DFT results

- the gas-phase reaction TiCl4 + SiH4 → TiHCl3 + SiH3Cl: transition-state theory on ωB97M(2)//PBE0-D3(BJ) (remark: not checked against measurements) log10(k_obs/s⁻¹) under pseudo-first-order conditions, 100 Pa co-reactant, 200 °C -10.5, log10(k_obs/s⁻¹) under pseudo-first-order conditions, 100 Pa co-reactant, 300 °C -8.0, log10(k_obs/s⁻¹) under pseudo-first-order conditions, 100 Pa co-reactant, 400 °C -6.2
- gas-phase reaction AlH3 + NH3 → AlH2(NH2) + H2: transition-state theory on CCSD(T)//PBE0-D3(BJ) (remark: not checked against measurements; the barrier from the reactants' complex may be much higher) log10(k_obs/s⁻¹) under pseudo-first-order conditions, 100 Pa co-reactant, 200 °C 2.4, log10(k_obs/s⁻¹) under pseudo-first-order conditions, 100 Pa co-reactant, 300 °C 2.6, log10(k_obs/s⁻¹) under pseudo-first-order conditions, 100 Pa co-reactant, 400 °C 2.7